At the HSE06 at r2SCAN's lattice level, the complex formed by As substituting for Si and Mg substituting for Si in 4H-SiC in P63mc, no. 186 (4H polytype, charge +1, Cs symmetry, local vibrational mode: the 3rd highest of 4, mostly of atoms other than the defect's Mg, in a phonon gap) (remark: its lab check passed, but had no case like this) shows a harmonic vibrational wavenumber of 651 cm-1.

According to r2SCAN+rVV10, the band of the Al-O stretch of OH bonded to two Al (3 modes per cell) at the reacting site after the step O-H* + Hf(MeCp)2Me(OMe) → O-Hf(MeCp)2(OMe)* + CH4 on hydroxylated α-Al2O3(0001) slab bearing 15.3 bridging OH per square nanometer of surface (supercell cross-section 1.4 nm²) (remark: such values missed their lab check in r2SCAN+rVV10; the product may have lower forms) has an intensity-weighted mean harmonic frequency of 720 cm-1.

At the ωB97X-D3(BJ) level, gaseous GeBrI2⁺ (singlet, cation of: bromodiiodogermyl radical) shows a harmonic normal-mode frequency no. 1 of 6 counted from the lowest of 71 cm-1, a harmonic normal-mode frequency no. 2 of 6 counted from the lowest of 84 cm-1, a harmonic normal-mode frequency no. 3 of 6 counted from the lowest of 108 cm-1, a harmonic normal-mode frequency no. 4 of 6 counted from the lowest of 212 cm-1, a harmonic normal-mode frequency no. 5 of 6 counted from the lowest of 361 cm-1 and a harmonic normal-mode frequency no. 6 of 6 counted from the lowest of 394 cm-1.

At the rev-vdW-DF2 level, the band of the antisymmetric Si-O stretch of O bonded to two Si (mixed with the rock of CH3 bonded to N; one mode per cell) at the reacting site after the step O-H* + SiMe3(NMe2) → O-SiMe2(NMe2)* + CH4 on a-SiO2 (4.1 OH/nm²) (supercell cross-section 1.5 nm²) (remark: such values missed their lab check in r2SCAN+rVV10; one small patch, and a learned potential made the glass; the product may have lower forms) shows an ω_harm of 1087 cm-1.

At the RPBE at r2SCAN's lattice level, the complex formed by Ba substituting for Hf and N substituting for O in monoclinic HfO2 (charge +3, at a 3-fold site of O, C1 symmetry, local vibrational mode: the highest of 2, mainly a stretch of O-N) (remark: its lab check passed, but had no case like this) shows a harmonic vibrational wavenumber of 1355 cm-1.

According to ωB97X-D3(BJ), gaseous BBrI⁻ (singlet, anion of: bromoiodoboron) has a harmonic normal-mode frequency no. 1 of 3 counted from the lowest of 117 cm-1, a harmonic normal-mode frequency no. 2 of 3 counted from the lowest of 361 cm-1 and a harmonic normal-mode frequency no. 3 of 3 counted from the lowest of 471 cm-1.

According to ωB97X-D3(BJ), gaseous SiOClBr⁺ (doublet, cation of: bromochlorooxosilicon) has a harmonic normal-mode frequency no. 1 of 6 counted from the lowest of 154 cm-1, a harmonic normal-mode frequency no. 2 of 6 counted from the lowest of 181 cm-1, a harmonic normal-mode frequency no. 3 of 6 counted from the lowest of 249 cm-1, a harmonic normal-mode frequency no. 4 of 6 counted from the lowest of 440 cm-1, a harmonic normal-mode frequency no. 5 of 6 counted from the lowest of 743 cm-1 and a harmonic normal-mode frequency no. 6 of 6 counted from the lowest of 993 cm-1.

At the RPBE at r2SCAN's lattice level, interstitial H next to interstitial O in bixbyite In2O3 in Ia-3 (charge -1, C3 symmetry, local vibrational mode: the highest of 5, mainly a stretch of O-H) shows a harmonic vibrational wavenumber of 3617 cm-1.